First-principles data

* trigonal SrPbTeO6 (space group P312, #149): HSE06+BSE lowest direct exciton binding energy 0.635 eV, 589 nm refractive index with excitonic contributions included 2.071
* monoclinic YScO4 (yttrium scandium oxide) (space group Cm, #8): HSE06+BSE lowest direct exciton binding energy 1.201 eV, optical gap (lowest bright exciton) 4.269 eV, 589 nm refractive index with excitonic contributions included 2.120
* Li3AgCl4 (space group R3m), +2% biaxial strain in the (0001) plane: G0W0+BSE lowest direct exciton binding energy 1.160 eV, optical gap (lowest bright exciton) 4.377 eV, 589 nm refractive index with excitonic contributions included 1.668
* CsInW2O8 (space group P-3m1): G0W0+BSE lowest direct exciton binding energy 2.427 eV, optical gap (lowest bright exciton) 5.132 eV, 589 nm refractive index with excitonic contributions included 1.728
* trigonal RbScCdBr6 (rubidium scandium cadmium bromide) (space group P312, #149): HSE06+BSE lowest direct exciton binding energy 1.385 eV, optical gap (lowest bright exciton) 2.985 eV, 589 nm refractive index with excitonic contributions included 2.014
* Mg4TaNbN6 (space group Cm): HSE06+BSE lowest direct exciton binding energy 0.528 eV, 589 nm refractive index with excitonic contributions included 2.410
* thortveitite-type Sc2Ge2O7 (space group C2/m, #12), +1.5% biaxial strain in the (100) plane, other dimensions held: HSE06+BSE lowest direct exciton binding energy 0.910 eV, optical gap (lowest bright exciton) 5.300 eV, 589 nm refractive index with excitonic contributions included 1.959; vs measured: unstrained Sc2Ge2O7 (C2/m): refractive index 1.847
* orthorhombic AlB2N3 (space group Cmc2_1, #36), at 12 GPa: G0W0+BSE lowest direct exciton binding energy 0.503 eV, 589 nm refractive index with excitonic contributions included 2.135